{"formula": "NbTiN2", "sg": "R-3m", "xc": "r2SCAN", "total magnetic moment per atom [μ_B/atom]": 0.00}
{"formula": "Ga2BeO4(0001) surface", "sg": "R-3", "xc": "r2SCAN", "ionisation energy [eV]": 6.82}
{"formula": "Pt2GeSi", "sg": "P21", "xc": "r2SCAN", "calculated density [g/cm³]": 11.94, "E_compound − E_competing phases [meV per atom]": 185, "E_coh per atom [eV atom⁻¹]": 5.38, "density of states at the Fermi level [per eV per atom]": 0.37}
{"formula": "TiTh2N3(001) surface", "sg": "Immm", "xc": "r2SCAN", "workfunction [eV]": 1.79}
{"formula": "Sc2S3", "sg": "Fddd", "case": "(010) surface", "xc": "the study of adsorption in HSE06+D4 (starting from r2SCAN's structures)", "energy change on sulfur adsorption using the HSE06 hybrid functional with Grimme's D4 dispersion [eV]": -0.04}
{"formula": "chalcopyrite copper indium telluride", "xc": "the study of doping limits (r2SCAN, against HSE06's band edges)", "p-type pinning level E_pin − E_VBM [eV]": -0.31, "EC − EF at the n-type doping limit [eV]": 0.22}
{"formula": "SnHfS3", "sg": "P2_1/m", "xc": "r2SCAN+rVV10", "modulus of rigidity (G) [GPa]": 15, "tensile modulus [GPa]": 38}
{"formula": "Zr2HfGeO8", "sg": "I-42m", "xc": "HSE06", "calculated VBM–CBM gap [eV]": 5.83}
{"formula": "NbThC2", "sg": "R-3m", "xc": "r2SCAN", "modulus of rigidity (G) [GPa]": 137, "tensile modulus [GPa]": 336}
{"formula": "W2Y2La2CaO12", "sg": "C2/m", "xc": "r2SCAN", "mean atomic volume [Å^3/atom]": 14.2}
{"formula": "GaSmSrO4", "sg": "Pna2_1", "xc": "rev-vdW-DF2", "formation energy per atom [eV atom⁻¹]": -2.86}
{"formula": "NaSr3SiS3", "sg": "P-1", "xc": "r2SCAN", "calculated density [g/cm³]": 3.17, "E_compound − E_competing phases [meV per atom]": 37, "E_coh per atom [eV atom⁻¹]": 4.33}
{"formula": "BiAsO4", "sg": "I41/a", "case": "(101) surface", "xc": "r2SCAN", "surface energy [J/m2]": 0.56}
{"formula": "Zn14CuTlS16", "sg": "I-42m", "xc": "DD-r2SCANH with spin-orbit coupling", "calculated VBM–CBM gap [eV]": 2.14}
{"formula": "Al3OsLu2", "sg": "P6_3/mmc", "case": "He interstitial defect (He_i)", "xc": "r2SCAN", "change in the cell's net magnetic moment due to a single helium interstitial [Bohr magnetons]": 0.00}
{"formula": "Hf3Y5N8", "sg": "P4/mmm", "xc": "r2SCAN", "formation energy per atom [eV atom⁻¹]": -1.93}